Calculations on C2Ga2NbTi3 (space group P3m1, trigonal) with DFT-r2SCAN yield an electrons per atom (filled shells, Ga 4p) of 2.3, a band centre from the Fermi level (filled shells, Ga 4p) of -2.54 eV, an electrons per atom (filled shells, C 2p) of 3.3 and a band centre from the Fermi level (filled shells, C 2p) of -3.66 eV. With DFT-r2SCAN, we obtain for Ir2La4Ni (space group C2/m, monoclinic) an electrons per atom (filled shells, La 5d) of 2.1, a band centre from the Fermi level (filled shells, La 5d) of -2.21 eV, an electrons per atom (filled shells, La 4f) of 0.2, a band centre from the Fermi level (filled shells, La 4f) of -2.22 eV, an electrons per atom (filled shells, Ni 3d) of 8.9 and a band centre from the Fermi level (filled shells, Ni 3d) of -1.70 eV. Calculations on Mo2O8RhTl (space group P-3m1, trigonal) with DFT-r2SCAN yield an electrons per atom (filled shells, Mo 4d) of 3.5, a band centre from the valence band top (filled shells, Mo 4d) of -5.01 eV, an electrons per atom (filled shells, O 2p) of 4.7 and a band centre from the valence band top (filled shells, O 2p) of -3.57 eV. With r²SCAN+rVV10, we obtain for KRbSb2Zn2 (space group P-3m1, trigonal) an electrons per atom (filled shells, Rb 4p) of 6.0, a band centre from the valence band top (filled shells, Rb 4p) of -11.93 eV, an electrons per atom (filled shells, K 3p) of 6.0, a band centre from the valence band top (filled shells, K 3p) of -14.55 eV, an electrons per atom (filled shells, Zn 3d) of 10 and a band centre from the valence band top (filled shells, Zn 3d) of -7.30 eV.